DFT results

1. Li2CrCl4 [C2/m]: r2SCAN+U modulus of elasticity in shear 15.1 GPa, Young's modulus of elasticity 37.4 GPa, Poisson's ratio σ 0.24, crystal density 2.49 g cm⁻³, incompressibility K 23.5 GPa, elastic anisotropy index Aᵁ 0.41